{"formula": "CoGe", "sg": "Pnma", "xc": "RPBE", "remark": "doubtful", "mean density of states in a window of roughly ±0.4 eV centred on E_F [states/eV per atom]": 0.765}
{"formula": "MoReSe₄", "sg": "No. 187", "xc": "GGA-PBEsol", "mean density of states in a window of roughly ±0.2 eV centred on E_F [states/eV per atom]": 0.592}
{"formula": "BaTiO3", "sg": "Amm2", "case": "+1% biaxial strain in the (001) plane, other dimensions held", "xc": "PET-OMAD-S (machine-learned potential)", "E(ε) − E(0) [meV atom⁻¹]": 2.744, "mean in-plane stress σ_∥ (positive = tensile) [GPa]": 3.342}
{"formula": "Hf₂TiMoSi₄", "sg": "No. 47", "case": "under an applied pressure of 8 GPa", "xc": "r2SCAN meta-GGA", "first-shell Mo bond distance (max.) [Å]": 2.866, "relative change in volume ΔV/V_0 [%]": -5.187}
{"formula": "Al₂AsSb", "sg": "No. 123", "case": "under an applied pressure of 1 GPa", "xc": "DFT-LDA", "mean density of states in a window of roughly ±0.2 eV centred on E_F [states/eV per atom]": 0.520}
{"formula": "2H-PbI2", "sg": "P-3m1", "case": "-0.75% biaxial strain in the (0001) plane", "xc": "DFT-LDA", "E(ε) − E(0) [meV atom⁻¹]": 0.408, "mean in-plane stress σ_∥ (positive = tensile) [GPa]": -0.224}
{"formula": "Pt₃Ni₃GeSi₂", "sg": "No. 119", "case": "(001)-plane biaxial strain: -0.75%", "xc": "GGA-PBEsol", "unit-cell parameter a [Å]": 3.748, "lattice parameter c [Å]": 18.08, "density [g/cm^3]": 11.64, "mean nearest-neighbour (NN) spacing [Å]": 2.371, "shortest Si–X distance (X in the first shell) [Å]": 2.342, "first-shell Si bond distance (max.) [Å]": 2.382}
{"formula": "Li4Cl3Br", "sg": "Cmmm", "case": "-2% uniaxial strain along [100]", "xc": "vdW-DF2", "E(ε) − E(0) [meV atom⁻¹]": 1.289, "uniaxial stress σ (positive in tension) [GPa]": -1.130}